[HSE06] Ba2Mo2NO5 (space group #123): density of states within about 0.2 eV of the Fermi level = 0.198 states/eV per atom
[PBEsol] MnCo2Se4 (space group C2/m): density of states within about 0.2 eV of the Fermi level = 0.621 states/eV per atom, spin polarisation near the Fermi level = -11.91 %, largest spin moment on one atom = 2.350 μB
[r2SCAN] Ba2InSnP (space group #11), at the lattice parameters of Ba2GaSnP: density of states within about 0.2 eV of the Fermi level = 0.120 states/eV per atom
[LDA] Fe2Rh4InGa (space group #123): density of states within about 0.2 eV of the Fermi level = 0.796 states/eV per atom, spin polarisation near the Fermi level = -70.29 %, largest spin moment on one atom = 3.086 μB